Experiment gives Pt on Ge a Schottky barrier for electrons of 0.58 eV (n-type, I-V). Within r2SCAN with HSE06 band edges, the Pt/Ge(111) metal-semiconductor junction is found to have an electron barrier of 0.660 eV and a hole barrier of -0.00735 eV. Within r2SCAN+rVV10 with HSE06 band edges, orthorhombic Cu$_{2}$GeTe$_{3}$(010) on a TiO$_{2}$(110) [P4$_{2}$/mnm] substrate (remark: this method failed a lab check: a barrier's change between two metals on one substrate) is found to have an electron barrier of 0.605 eV and a hole barrier of 2.77 eV. P4132 Ta3Al2C(100) on P-3m1 Hf2N2S(01-11) was studied in r2SCAN+rVV10 with HSE06 band edges (remark: this method failed a lab check: a barrier's change between two metals on one substrate), where its electron barrier equals 0.229 eV and its hole barrier equals 1.52 eV. a-Y$_{0.6}$B$_{0.4}$O$_{1.5}$ on top of 4H-SiC was studied in r2SCAN with hybrid band edges (remark: a learned potential made the glass; this method failed a lab check: barrier for electrons), where its electron barrier equals 1.28 eV. Within r2SCAN+rVV10 with HSE06 band edges, α-Ta(111) on a cubic ZnSe(111)A substrate, fit 2 (remark: this method failed a lab check: a barrier's change between two metals on one substrate) is found to have an electron barrier of 0.260 eV and a hole barrier of 2.08 eV. the HfSi$_{2}$/AlGaSb$_{2}$(001) metal-semiconductor junction was studied in r2SCAN with HSE06 band edges (remark: this method failed a lab check: a barrier's change between two contacts on one III–V crystal; this method failed a lab check: a barrier's change between two nitrides or other such compounds on Si or Ge), where its electron barrier equals 0.796 eV and its hole barrier equals 0.0515 eV. Within r2SCAN+rVV10 with HSE06 band edges, Fm-3m Pt(110) on Pn-3m Ag2O(110) (remark: this method failed a lab check: a barrier's change between two metals on one substrate) is found to have an electron barrier of 0.393 eV and a hole barrier of 0.637 eV. fcc Cu(100) on a columbite CaNb$_{2}$O$_{6}$(010) substrate was studied in r2SCAN+rVV10 with HSE06 band edges (remark: this method failed a lab check: a barrier's change between two metals on one substrate), where its electron barrier equals 1.17 eV and its hole barrier equals 4.12 eV. Within r2SCAN+rVV10 with HSE06 band edges, δ-Ni$_{2}$Si(001) on a cubic BaSe(100) substrate (remark: this method failed a lab check: a barrier's change between two metals on one substrate) is found to have an electron barrier of 0.901 eV and a hole barrier of 1.77 eV. Within r2SCAN+rVV10 with HSE06 band edges, hexagonal Tm(0001) on an orthorhombic Ca$_{3}$SiO(110) substrate (remark: this method failed a lab check: a barrier's change between two metals on one substrate; 4f levels left out) is found to have an electron barrier of 0.885 eV and a hole barrier of -0.331 eV. Within r2SCAN+rVV10 with HSE06 band edges, orthorhombic PtSi(100) on an orthorhombic AlInN$_{2}$(100) [wurtzite (11-20)] substrate, fit 2 (remark: this method failed a lab check: a barrier's change between two metals on one substrate) is found to have an electron barrier of 0.550 eV and a hole barrier of 1.96 eV. the Ta$_{2}$O$_{5}$(111)/In(101) interface was studied in r2SCAN+rVV10 with HSE06 band edges, where its electron barrier equals 0.741 eV. Im-3m Na(110) on C2/c Nb2O5(100), fit 2 was studied in r2SCAN+rVV10 with HSE06 band edges (remark: this method failed a lab check: a barrier's change between two metals on one substrate), where its electron barrier equals 0.186 eV and its hole barrier equals 3.92 eV. α-Al(100) on a β-BaO$_{2}$H$_{2}$(001) substrate was studied in r2SCAN+rVV10 with HSE06 band edges (remark: this method failed a lab check: a barrier's change between two metals on one substrate), where its electron barrier equals 3.04 eV and its hole barrier equals 3.44 eV. Fd-3m YNi2(111) on P-3m1 Ag2BaS2(0001) was studied in r2SCAN+rVV10 with HSE06 band edges (remark: this method failed a lab check: a barrier's change between two metals on one substrate), where its electron barrier equals -0.0522 eV and its hole barrier equals 2.04 eV. Within r2SCAN+rVV10 with HSE06 band edges, hexagonal NbN(10-10) on a tetragonal Ba$_{4}$Sb$_{2}$O(001) substrate (remark: this method failed a lab check: a barrier's change between two metals on one substrate) is found to have an electron barrier of 1.29 eV and a hole barrier of -0.337 eV. Pnma PtSi(100) on F-43m BeS(111)A, fit 2 was studied in r2SCAN+rVV10 with HSE06 band edges (remark: this method failed a lab check: a barrier's change between two metals on one substrate), where its electron barrier equals 1.82 eV and its hole barrier equals 2.26 eV. Within r2SCAN+rVV10 with HSE06 band edges, fcc Pt(100) on a tetragonal AgGaSe$_{2}$(110) substrate (remark: this method failed a lab check: a barrier's change between two metals on one substrate) is found to have an electron barrier of 0.194 eV and a hole barrier of 1.19 eV. hexagonal Cr$_{2}$AlC(0001) on a trigonal Mg$_{3}$Nb$_{6}$O$_{11}$(11-20) substrate was studied in r2SCAN+rVV10 with HSE06 band edges (remark: this method failed a lab check: a barrier's change between two metals on one substrate), where its electron barrier equals 0.563 eV and its hole barrier equals 0.619 eV. Within r2SCAN+rVV10 with HSE06 band edges, cubic Sr$_{3}$SnO(100) on a tetragonal Hg$_{2}$GeSe$_{4}$(001) substrate (remark: this method failed a lab check: a barrier's change between two metals on one substrate) is found to have an electron barrier of -0.186 eV and a hole barrier of 1.31 eV. P63/mmc Mg(10-11) on P-3m1 Sm2O2S(01-11) was studied in r2SCAN+rVV10 with HSE06 band edges (remark: this method failed a lab check: a barrier's change between two metals on one substrate; 4f levels left out), where its electron barrier equals 1.02 eV and its hole barrier equals 2.92 eV. Within r2SCAN+rVV10 with HSE06 band edges, Fm-3m TiN(100) on R3c LiTaO3(11-20) (remark: this method failed a lab check: a barrier's change between two metals on one substrate) is found to have an electron barrier of 0.711 eV and a hole barrier of 4.53 eV. C40 NbGe$_{2}$(10-11) on a ferroelectric orthorhombic ZrO$_{2}$(100) substrate was studied in r2SCAN+rVV10 with HSE06 band edges (remark: this method failed a lab check: a barrier's change between two metals on one substrate), where its electron barrier equals 1.82 eV and its hole barrier equals 3.68 eV. β-W(100) on a tetragonal HfO$_{2}$(001) substrate was studied in r2SCAN+rVV10 with HSE06 band edges (remark: this method failed a lab check: a barrier's change between two metals on one substrate), where its electron barrier equals 1.61 eV and its hole barrier equals 4.70 eV. Within r2SCAN+rVV10 with HSE06 band edges, orthorhombic LaRh(001) on a post-perovskite CaPtO$_{3}$(010) substrate (remark: this method failed a lab check: a barrier's change between two metals on one substrate) is found to have an electron barrier of 0.599 eV and a hole barrier of 2.51 eV. Within r2SCAN+rVV10 with HSE06 band edges, fcc Pt(111) on an α-B$_{6}$O(0001) substrate (remark: this method failed a lab check: a barrier's change between two metals on one substrate) is found to have an electron barrier of 0.814 eV and a hole barrier of 1.99 eV. Within r2SCAN+rVV10 with HSE06 band edges, bcc Nb(110) on a cubic BeS(110) substrate (remark: this method failed a lab check: a barrier's change between two metals on one substrate) is found to have an electron barrier of 1.18 eV and a hole barrier of 2.90 eV. Within r2SCAN+rVV10 with HSE06 band edges, fcc Au(100) on an orthorhombic SiSe$_{2}$(110) substrate (remark: this method failed a lab check: a barrier's change between two metals on one substrate) is found to have an electron barrier of 0.513 eV and a hole barrier of 2.14 eV. Within r2SCAN+rVV10 with HSE06 band edges, hexagonal Ti$_{2}$InN(0001) on an InSe(0001) [P-6m2] substrate (remark: this method failed a lab check: a barrier's change between two metals on one substrate) is found to have an electron barrier of 0.594 eV and a hole barrier of 0.507 eV. Within r2SCAN+rVV10 with HSE06 band edges, Fm-3m Ca(100) on Fd-3m C(100) (remark: this method failed a lab check: a barrier's change between two metals on one substrate) is found to have an electron barrier of 4.06 eV and a hole barrier of 1.24 eV. Fm-3m Cu(111) on Fm-3m K2Se(111), fit 2 was studied in r2SCAN+rVV10 with HSE06 band edges (remark: this method failed a lab check: a barrier's change between two metals on one substrate), where its electron barrier equals -0.00915 eV and its hole barrier equals 2.97 eV. face-centered cubic Ag(111) on a palmierite-type Ba$_{3}$V$_{2}$O$_{8}$(0001) substrate was studied in r2SCAN+rVV10 with HSE06 band edges (remark: this method failed a lab check: a barrier's change between two metals on one substrate), where its electron barrier equals 2.50 eV and its hole barrier equals 2.84 eV.